- single Au adatom on suspended graphene with a tetravacancy made by removing one C atom and its three neighbours, each of its 6 edge atoms terminated by one H, TS for passing through the sheet: r2SCAN+rVV10 (remark: the highest hop lies on one face, not in the crossing) r_min(Au–H) 2.18 Å